First-principles data

According to LAK on r2SCAN geometries, an O atom (bonded to 1 In and 3 Zn at 1.96 to 2.10 Å) in a-InZnO (In:Zn = 1:5) (non-defective cell, melt-quench realization 4) (remark: such values missed their lab check; a learned potential made the glass; the sign means little, as η is near 1) has a quadrupole coupling C_Q of ¹⁷O of 3.03 MHz.
At the HSE06 on r2SCAN geometries level, an O atom (bonded to 3 In and 1 Zn; 2.57 Å from the defect) at an O vacancy holding one H (charge -1; as H on metal; the missing O was bonded to 2 In and 2 Zn; nearest metals Zn at 1.8 Å, Zn at 1.9 Å, In at 2.1 Å, In at 2.6 Å and Zn at 3.7 Å) in amorphous mixed oxide of indium, gallium and zinc in the atomic proportions 3:1:1 (remark: such values missed their lab check; a learned potential made the glass; it may ionize in a larger cell; metals trap two of the electrons, and in HSE06 such forms are almost never as stable as charge +1) shows a quadrupole coupling C_Q of ¹⁷O of 2.24 MHz.
At the HSE06 on r2SCAN geometries level, an O atom (bonded to 2 In and 1 Ga; 3.00 Å from the defect) at an O vacancy holding one H (charge -1; as H on metal; the missing O was bonded to 2 In and 1 Ga; nearest metals In at 1.9 Å, In at 2.1 Å, Ga at 2.4 Å, Ga at 3.3 Å and Ga at 3.4 Å) in amorphous mixed oxide of indium, gallium and zinc in the atomic proportions 3:2:1 (remark: such values missed their lab check; a learned potential made the glass; it may ionize in a larger cell; metals trap two of the electrons, and in HSE06 such forms are almost never as stable as charge +1) shows a quadrupole coupling C_Q of ¹⁷O of 5.46 MHz.
According to r2SCAN, an O atom (bonded to 3 Ga; 2.86 Å from the defect) at an O vacancy holding one H (charge +1; as H on metal; the missing O was bonded to 3 Ga; nearest metals Ga at 1.6 Å, Ga at 2.8 Å, Ga at 3.0 Å, Ga at 3.1 Å and Ga at 3.3 Å) in amorphous Ga2O3 (remark: such values missed their lab check; a learned potential made the glass) has a quadrupole coupling C_Q of ¹⁷O of 4.73 MHz and a field-gradient asymmetry η of 0.18.
At the LAK on r2SCAN geometries level, an O atom (bonded to 2 In and 1 Zn; 3.11 Å from the defect) at an O vacancy (charge 0; the missing O was bonded to 2 In and 1 Zn; nearest metals In at 1.7 Å, In at 1.9 Å, Zn at 2.0 Å, Zn at 2.9 Å and Ga at 3.6 Å) in amorphous mixed oxide of indium, gallium and zinc in the atomic proportions 2:1:2 (remark: such values missed their lab check; a learned potential made the glass) shows a quadrupole coupling C_Q of ¹⁷O of 3.89 MHz.
According to r2SCAN, an O atom (bonded to 3 In and 1 Ga; 3.82 Å from the defect) at interstitial H (charge +1; as a hydroxyl; nearest metals Ga at 2.5 Å, In at 2.5 Å, Ga at 2.7 Å, In at 2.7 Å and Ga at 3.0 Å) in a-InGaO (In:Ga = 3:1) (remark: such values missed their lab check; a learned potential made the glass; includes a lasting rearrangement of the glass) has a quadrupole coupling C_Q of ¹⁷O of -2.98 MHz and a field-gradient asymmetry η of 0.10.
According to r2SCAN, an O atom (bonded to 2 In and 1 Zn; 2.43 Å from the defect) at an O vacancy holding two H (charge +2; as one H on metal and a hydroxyl; the missing O was bonded to 2 In and 1 Ga; nearest metals Ga at 1.8 Å, In at 2.1 Å, In at 2.5 Å, Ga at 2.9 Å and Zn at 3.1 Å) in amorphous In-Ga-Zn oxide (In:Ga:Zn = 2:3:1) (remark: such values missed their lab check; a learned potential made the glass) has a quadrupole coupling C_Q of ¹⁷O of 5.50 MHz and a field-gradient asymmetry η of 0.36.
At the LAK on r2SCAN geometries level, an O atom (bonded to 2 In and 2 Zn; 2.86 Å from the defect) at interstitial H (charge -1; as H on metal; nearest metals In at 1.8 Å, Zn at 2.5 Å, Zn at 2.6 Å, Zn at 2.7 Å and Zn at 3.2 Å) in a-InZnO (In:Zn = 1:3) (remark: such values missed their lab check; a learned potential made the glass; usually not the lowest form at this charge) shows a quadrupole coupling C_Q of ¹⁷O of -2.37 MHz.
According to LAK on r2SCAN geometries, an O atom (bonded to 4 Zn; 3.00 Å from the defect) at an O vacancy (charge 0; the missing O was bonded to 1 Ga and 2 Zn; nearest metals Ga at 1.5 Å, Zn at 1.5 Å, Zn at 2.2 Å, Zn at 3.2 Å and Zn at 3.6 Å) in a-GaZnO (Ga:Zn = 1:5) (remark: such values missed their lab check; a learned potential made the glass; the sign means little, as η is near 1) has a quadrupole coupling C_Q of ¹⁷O of -0.87 MHz.
According to r2SCAN, an O atom (bonded to 1 In and 2 Ga; 3.98 Å from the defect) at interstitial H (charge -1; as a hydroxyl; nearest metals Zn at 2.4 Å, Zn at 2.4 Å, Zn at 2.4 Å, Ga at 2.6 Å and In at 2.7 Å) in amorphous In-Ga-Zn oxide (In:Ga:Zn = 1:3:2) (remark: such values missed their lab check; a learned potential made the glass; metals trap two of the electrons, and in HSE06 such forms are almost never as stable as charge +1; includes a lasting rearrangement of the glass) has a quadrupole coupling C_Q of ¹⁷O of 4.95 MHz and a field-gradient asymmetry η of 0.21.
At the LAK on r2SCAN geometries level, an O atom (bonded to 3 In at 2.07 to 2.14 Å) in amorphous In-Ga-Zn oxide (In:Ga:Zn = 4:1:1) (defect-free, quenched sample 7) (remark: such values missed their lab check; a learned potential made the glass) shows a quadrupole coupling C_Q of ¹⁷O of 3.70 MHz.
According to r2SCAN, an O atom (bonded to 1 In and 2 Ga; 2.61 Å from the defect) at interstitial H (charge -1; as a hydroxyl; nearest metals Ga at 2.4 Å, In at 2.6 Å, Ga at 2.6 Å, Ga at 2.9 Å and In at 3.2 Å) in a-InGaO (In:Ga = 1:5) (remark: such values missed their lab check; a learned potential made the glass; metals trap two of the electrons, and in HSE06 such forms are almost never as stable as charge +1; includes a lasting rearrangement of the glass) has a quadrupole coupling C_Q of ¹⁷O of 5.83 MHz and a field-gradient asymmetry η of 0.40.
At the LAK on r2SCAN geometries level, an O atom (bonded to 3 In; to 3 In and 1 Ga without the defect; 2.15 Å from the defect) at an O vacancy holding one H (charge +1; as H on metal; the missing O was bonded to 3 In and 1 Ga; nearest metals Ga at 1.9 Å, In at 2.1 Å, In at 2.3 Å, In at 2.7 Å and In at 3.6 Å) in amorphous In-Ga oxide (In:Ga = 1:2) (remark: such values missed their lab check; a learned potential made the glass) shows a quadrupole coupling C_Q of ¹⁷O of 4.48 MHz.
At the HSE06 on r2SCAN geometries level, an O atom (bonded to 1 Ga and 3 Zn; to 1 Ga and 2 Zn without the defect; 3.58 Å from the defect) at an O vacancy (charge +2; the missing O was bonded to 2 Ga and 1 Zn; nearest metals Ga at 2.3 Å, Zn at 2.3 Å, Ga at 2.4 Å, Ga at 3.1 Å and Ga at 3.4 Å) in a-GaZnO (Ga:Zn = 2:1) (remark: such values missed their lab check; a learned potential made the glass) shows a quadrupole coupling C_Q of ¹⁷O of 3.64 MHz.
According to LAK on r2SCAN geometries, an O atom (bonded to 2 In and 1 Ga; 3.04 Å from the defect) at an O vacancy holding one H (charge -1; as H on metal; the missing O was bonded to 1 In and 3 Ga; nearest metals In at 1.5 Å, Ga at 1.7 Å, Ga at 2.1 Å, Ga at 2.7 Å and Ga at 3.0 Å) in a-InGaO (In:Ga = 1:1) (remark: such values missed their lab check; a learned potential made the glass; metals trap two of the electrons, and in HSE06 such forms are almost never as stable as charge +1; includes a lasting rearrangement of the glass) has a quadrupole coupling C_Q of ¹⁷O of 5.68 MHz.
At the r2SCAN level, an O atom (bonded to 4 In; 3.92 Å from the defect) at interstitial H (charge -1; as a hydroxyl; nearest metals In at 2.6 Å, In at 2.7 Å, In at 2.7 Å, In at 2.9 Å and In at 3.5 Å) in amorphous In2O3 (remark: such values missed their lab check; a learned potential made the glass; it may ionize in a larger cell; metals trap two of the electrons, and in HSE06 such forms are almost never as stable as charge +1; includes a lasting rearrangement of the glass) shows a quadrupole coupling C_Q of ¹⁷O of 3.10 MHz and a field-gradient asymmetry η of 0.29.
According to LAK on r2SCAN geometries, an O atom (of a hydroxyl; neighbours Zn at 2.02 Å (which has 4 O), Zn at 2.04 Å (5 O), In at 2.42 Å (5 O); H at 0.981 Å; 0.98 Å from the defect) at interstitial H (charge -1; as a hydroxyl; nearest metals Zn at 2.3 Å, Zn at 2.6 Å, In at 2.7 Å, In at 2.9 Å and In at 2.9 Å) in amorphous mixed oxide of indium, gallium and zinc in the atomic proportions 5:1:6 (remark: such values missed their lab check; a learned potential made the glass; it may ionize in a larger cell; metals trap two of the electrons, and in HSE06 such forms are almost never as stable as charge +1; includes a lasting rearrangement of the glass) has a quadrupole coupling C_Q of ¹⁷O of -5.85 MHz and a field-gradient asymmetry η of 0.33.
At the LAK on r2SCAN geometries level, an O atom (bonded to 1 In and 3 Zn; to 2 In and 3 Zn without the defect; 2.81 Å from the defect) at an O vacancy (charge +2; the missing O was bonded to 1 In and 3 Zn; nearest metals Zn at 1.8 Å, Zn at 2.0 Å, In at 2.7 Å, Zn at 2.7 Å and In at 3.3 Å) in amorphous In-Zn oxide (In:Zn = 2:1) (remark: such values missed their lab check; a learned potential made the glass) shows a quadrupole coupling C_Q of ¹⁷O of 2.18 MHz.
According to r2SCAN, an O atom (bonded to 1 Ga and 2 Zn; 3.01 Å from the defect) at an O vacancy holding one H (charge -1; as H on metal; the missing O was bonded to 1 In and 2 Ga; nearest metals In at 1.7 Å, Ga at 1.9 Å, Ga at 1.9 Å, Ga at 3.2 Å and Ga at 3.6 Å) in amorphous mixed oxide of indium, gallium and zinc in the atomic proportions 1:4:1 (remark: such values missed their lab check; a learned potential made the glass; metals trap two of the electrons, and in HSE06 such forms are almost never as stable as charge +1) has a quadrupole coupling C_Q of ¹⁷O of 5.42 MHz and a field-gradient asymmetry η of 0.76.
At the LAK on r2SCAN geometries level, an O atom (bonded to 4 In; 3.58 Å from the defect) at interstitial H (charge +1; as a hydroxyl; nearest metals In at 2.6 Å, In at 2.7 Å, In at 2.8 Å, In at 2.9 Å and In at 3.0 Å) in amorphous In-Zn oxide (In:Zn = 5:1) (remark: such values missed their lab check; a learned potential made the glass) shows a quadrupole coupling C_Q of ¹⁷O of 1.59 MHz.
According to LAK on r2SCAN geometries, an O atom (bonded to 1 Ga and 3 Zn at 1.90 to 2.03 Å) in a-GaZnO (Ga:Zn = 1:1) (non-defective cell, melt-quench realization 3) (remark: such values missed their lab check; a learned potential made the glass) has a quadrupole coupling C_Q of ¹⁷O of 2.84 MHz.
According to r2SCAN, an O atom (neighbours Ga at 1.88 Å (which has 4 O), Zn at 1.90 Å (3 O), Zn at 1.94 Å (4 O), Zn at 2.31 Å (5 O); 2.48 Å from the defect) at an O vacancy holding one H (charge +1; as H on metal; the missing O was bonded to 1 Ga and 2 Zn; nearest metals Ga at 1.7 Å, Zn at 2.0 Å, Zn at 2.1 Å, Ga at 3.0 Å and Zn at 3.4 Å) in amorphous Ga-Zn oxide (Ga:Zn = 1:2) (remark: such values missed their lab check; a learned potential made the glass) has a quadrupole coupling C_Q of ¹⁷O of 3.22 MHz and a field-gradient asymmetry η of 0.35.
At the r2SCAN level, an O atom (bonded to 2 Ga and 2 Zn; to 2 Ga and 1 Zn without the defect; 2.39 Å from the defect) at interstitial H (charge -1; as H on metal; nearest metals Ga at 1.5 Å, Ga at 2.4 Å, Ga at 2.6 Å, Ga at 3.0 Å and Ga at 3.1 Å) in a-GaZnO (Ga:Zn = 5:1) (remark: such values missed their lab check; a learned potential made the glass; usually not the lowest form at this charge) shows a quadrupole coupling C_Q of ¹⁷O of -3.98 MHz and a field-gradient asymmetry η of 0.78.
According to LAK on r2SCAN geometries, an O atom (bonded to 2 In and 2 Zn at 1.97 to 2.37 Å) in amorphous mixed oxide of indium, gallium and zinc in the atomic proportions 1:3:6 (non-defective cell, melt-quench realization 6) (remark: such values missed their lab check; a learned potential made the glass) has a quadrupole coupling C_Q of ¹⁷O of -1.55 MHz.